First-principles data

With LDA, we obtain for VPt7(1 0 0) (space group I4/mmm) (film thickness 5.8 Å) a theoretical bandgap of 0.00 eV.

Calculations on V2TiO5(0 0 1) (space group Cmcm) (film thickness 14.6 Å) with r2SCAN+D3(BJ)-ATM (remark: doubtful: the gap is so narrow that the bands may be crossed or inverted) yield a theoretical bandgap of 0.12 eV.

With HSE, we obtain for HfZrCoSi2(0 1 0) (space group C2/m) (film thickness 5.8 Å) a theoretical bandgap of 0.00 eV.

Calculations on La2Co2PbGe3Si2 (space group C2) with HSE yield a theoretical bandgap of 0.00 eV.

With HSE, we obtain for BaCuMnSe3(1 1 0) (space group Cmcm) (film thickness 11.4 Å) a theoretical bandgap of 0.00 eV.

With r²SCAN, we obtain for IrSi (space group P21/c) a theoretical bandgap of 0.00 eV.

With HSE12, we obtain for SrHN (space group I4mm) a theoretical bandgap of 3.38 eV.

With HSEsol, we obtain for Sc3Zr(1 1 0) (space group P4/mmm) (film thickness 6.8 Å) a theoretical bandgap of 0.00 eV.

Calculations on a thin film exposing the (10-10) face of MgCu3Zn2 (≈11 Å thick, Cu → Ni substitution at the outermost Cu sites) with HSE yield a theoretical bandgap of 0.00 eV.

With HSE, we obtain for TiPo(10-10) (space group P63/mmc) (film thickness 12.9 Å) a theoretical bandgap of 0.00 eV.

With GGA-PBEsol, we obtain for Ir2PdSi2 (space group P4/mbm) a theoretical bandgap of 0.00 eV.

With HSE, we obtain for ZrIr2Si(0 0 1) (space group Cmcm) (film thickness 13.8 Å) a theoretical bandgap of 0.00 eV.